Computed values

wurtzite aluminum nitride in P63mc, V_{N}-Ca_{Al} complex, charge +1, spin 1/2, about Cs symmetry, nucleus: Al with 3 N at 1.82 to 1.85 Å, with the most spin, mean of 2 alike by r2SCAN on HSE06 geometries → ²⁷Al quadrupolar coupling constant 20.4 MHz, integrated spin magnetization in the atom's Voronoi volume 0.241 electrons
alpha-alumina in R-3c, La_{Al}-Ga_{Al} complex, charge +1, spin 1/2, about C1 symmetry, nucleus: Al with 6 O at 1.83 to 1.95 Å, 1.92 Å from the atom with the most spin by DD-PBE0 on HSE06 geometries → ²⁷Al quadrupolar coupling constant 3.42 MHz, integrated spin magnetization in the atom's Voronoi volume 0.001 electrons